Simulation summary

F/Si(100)-(2×1) (1 ML, one F per dimer atom), surface Si atom (bonded to F and 3 Si, and to N of the adsorbate; 1.2 Å below the adsorbate-free surface's top heavy atom) beside intact adsorbed HfCp(NMe2)3, adsorbed at an areal density of 0.85/nm²
functional: r2SCAN+rVV10
remark: partly dissociated, with a bond stretched by over 18%; at best metastable, as a reacted form is lower
bonded Si–F distance: 1.91 angstrom
smallest bonded Si–Si distance: 2.38 angstrom
longest Si–Si bond length: 2.50 angstrom
distance from surface Si to the bonded N atom of the adsorbate: 1.85 angstrom